Computed values

crystal	space group	theory	calculated minimum direct band gap (G0W0+SOC) [eV]	calculated offset of the smallest direct gap above the band gap in G0W0 with SOC [eV]
orthorhombic perovskite yttrium orthoscandate	-	G₀W₀@r²SCAN (with r²SCAN's spin-orbit coupling added)	7.15	0.04
monoclinic Ag2 Cd1 Se2 Si1 Te2	C2	G₀W₀@r²SCAN (with r²SCAN's spin-orbit coupling added)	1.59	0.00
tetragonal Be1 Mg1 Se2	I-42d	G₀W₀@r²SCAN (with r²SCAN's spin-orbit coupling added)	4.43	0.00
rhombohedral Lu1 S2 Tl1	R-3m	G₀W₀@r²SCAN (with r²SCAN's spin-orbit coupling added)	3.43	1.53